Calculations on 2H-MoS2 (monolayer, free-standing), defect: N2_S with dielectric-dependent range-separated hybrid r2SCAN yield an equilibrium charge state at midgap of 0.00 e, a highest thermodynamically stable charge state of 1 e and a minimum stable charge state of -1 e.
With r2SCAN+rVV10, we obtain for gold atom replacing selenium in a free-standing 2H-WSe2 monolayer an equilibrium charge state at midgap of 0.00 e.